| formula | space group | case | method | remark | result | expt. |
|---|---|---|---|---|---|---|
| Y3Bi2Se | P-3m1, #164 | - | r2SCAN+rVV10 | - | elongation of the equilibrium crystal shape 1; Wulff shape flatness 1; percentage of total facet area from the dominant form in the equilibrium morphology 97 %; area-weighted mean surface energy from the Wulff construction 0.664 J/m²; energy of formation for a particle 5 nanometres in size -1.248 eV/atom; particle sphericity from the Wulff construction 0.81 | - |
| Cu24CoSn4W3S32 | I-42m, #121 | - | r²SCAN | - | theoretical band gap 0.00 eV | - |
| BaIrZn3 | Imma, #74 | V_Zn (q = 0) defect, Zn-rich | r²SCAN | - | ΔEf 1.66 eV | - |
| Au2Al2Sn | P63/mmc | - | r²SCAN | - | mean atomic volume 19.9 Å³ per atom | - |
| ordered Ga0.25Al0.75Sb | P-43m, #215 | - | r2SCAN+rVV10 | - | calculated density 4.56 g/cm^3; E_hull (compound itself excluded from the hull) 2 meV/atom; energy of cohesion 3.41 eV/atom | - |
| Sc2SbTe | R-3m | - | r²SCAN | - | formation energy -1.23 eV/atom | - |
| Na6Ca3U2O12 | C2 | - | r2SCAN+rVV10 | - | net magnetization 0.00 μ_B/atom | - |
| wurtz-stannite Ag2CdSiS4 | - | O_i defect | the study of a defect (r2SCAN, against HSE06's band edges) | - | defect formation energy at mid-gap under the most favorable growth conditions 2.40 eV; interstitial formation energy at mid-gap (elemental reference) -0.88 eV | - |
| Ba5Ga6O14 | Cmc21 | interstitial Se | r²SCAN | - | volume occupied by a single inserted Se atom 12.5 Å³; change in total magnetization of the cell upon insertion of one Se atom 0.00 μB | - |
| Nd2HgO4 | C2/m, #12 | - | r²SCAN | 4f moments left out | net magnetization 0.00 μ_B/atom | - |
| LaPr3Co8P8 | P4/mmm | - | r²SCAN | - | mean atomic volume 15.5 Å³ per atom | - |
| orthorhombic perovskite strontium hafnate | Pnma, #62 | V_Hf (q = 0) defect | r²SCAN | - | total magnetic moment difference (cell with one vacancy minus perfect cell) 0.00 μB | - |
| chalcopyrite AgInS2 | I-42d | - | DD-r2SCANH with spin-orbit coupling | - | theoretical band gap 1.73 eV | band gap 1.9 eV (chalcopyrite) |
| InSbSe | Pnma, #62 | - | HSEsol | - | theoretical band gap 1.14 eV | - |
| Ag3PTe4 | Pmn2_1, #31 | start: HSE06 | G0W0 from HSE06 with spin-orbit coupling | - | theoretical band gap 0.72 eV | - |
| HgZn3Se4 | I-42m | (102) surface | r2SCAN+rVV10 | - | ionization potential 5.86 eV | - |
| Sc2Zn2In | P4/mbm, #127 | - | r²SCAN | - | mean atomic volume 19.3 Å³ per atom | - |
| Sc4AlN3 | P6_3/mmc, #194 | - | r²SCAN | - | formation energy -1.73 eV/atom | - |
| LiWSbO6 | Pna2_1, #33 | - | HSE | - | theoretical minimum direct energy gap 4.17 eV | - |
| Zr4SiC3 | P6_3/mmc, #194 | - | r²SCAN | - | calculated density 6.06 g/cm^3; E_hull (compound itself excluded from the hull) 54 meV/atom; energy of cohesion 7.22 eV/atom; density of states at the Fermi energy 0.24 per eV per atom | - |
| Nb6InBi | Pm-3 | - | r2SCAN+rVV10 | - | net magnetization 0.09 μ_B/atom | - |
| TbGaI | P-3m1 | - | r2SCAN+D4 | - | bulk modulus B0 31 GPa | - |
| Bi2AsS2(20-1) slab | C2/m, #12 | - | r2SCAN+D4 | - | surface energy 0.29 J/m² | - |
| Na2Zn3SnAs4 | Cm, #8 | - | r²SCAN | - | calculated density 4.87 g/cm^3; E_hull (compound itself excluded from the hull) 19 meV/atom; energy of cohesion 2.54 eV/atom | - |